Computed values

[HISS] HfPt in No. 129 (remark: without LO-TO splitting): ω_max(Γ) = 151 cm^-1
[PBEsol] K2Na2MgZn3P4 in No. 42, +1% uniaxial strain along [100] (remark: without LO-TO splitting): ω_max(Γ) = 337 cm^-1
[PET-MAD-S 1.6 (machine-learned potential)] ScPS2 in No. 8 (remark: without LO-TO splitting): ω_max(Γ) = 455 cm^-1
[r2SCAN+D3(BJ)] YOH in No. 166 (remark: without LO-TO splitting): ω_max(Γ) = 1142 cm^-1
[PBEsol] MgMoO4 in No. 14 (remark: without LO-TO splitting): ω_max(Γ) = 1001 cm^-1
[HSE06+D3(BJ)] Zr3Te5Se in No. 146 (remark: without LO-TO splitting): ω_max(Γ) = 245 cm^-1
[PBEsol] Ga5NAs4 in No. 44 (remark: without LO-TO splitting): ω_max(Γ) = 561 cm^-1
[r2SCAN] NiSi2 in No. 225, +4.5% shear strain between [110] and [001] (remark: without LO-TO splitting): ω_max(Γ) = 351 cm^-1
[HSE06] NbPd2Al in No. 123, at 4 GPa (remark: without LO-TO splitting): ω_max(Γ) = 320 cm^-1
[HSE06] YCu4Zn2 in I4/mmm, +2.25% biaxial strain in the (001) plane (remark: without LO-TO splitting): ω_max(Γ) = 259 cm^-1
[HSE06] NbAuAl2 in No. 123, -1% biaxial strain in the (100) plane (remark: without LO-TO splitting): ω_max(Γ) = 336 cm^-1
[HSE06] rutile VO2 in P42/mnm, +1.5% biaxial strain in the (110) plane (remark: doubtful: the result may have an error that comes from the set-up or the analysis; without LO-TO splitting): ω_max(Γ) = 774 cm^-1 [experimental value: unstrained VO2 (low-temperature phase, P21/c): highest zone-centre phonon 710 cm⁻¹ (infrared-active, E perpendicular to a_m, infrared spectroscopy)]
[PET-OMat-S (machine-learned potential)] Mn5Fe in No. 189, +3.38% shear strain between [11-20] and [1-100] (remark: without LO-TO splitting): ω_max(Γ) = 286 cm^-1
[PBEsol] MgHg2Zn3S6 in No. 156 (remark: without LO-TO splitting): ω_max(Γ) = 381 cm^-1
[PBEsol] Nb2Mo in No. 63 (remark: without LO-TO splitting): ω_max(Γ) = 257 cm^-1
[r2SCAN+D3(BJ)] TiMoS4 in No. 160, -2.4% uniaxial strain along [1-100] (remark: without LO-TO splitting): ω_max(Γ) = 460 cm^-1